DFT results

Rh4Pd3PtO8 in R-3m by r²SCAN → average DOS within approximately ±0.4 eV of the Fermi level 0.184 states/eV per atom, formation energy referenced to the R-3m phases of RhPdO2 and RhPtO2 -0.031 meV atom⁻¹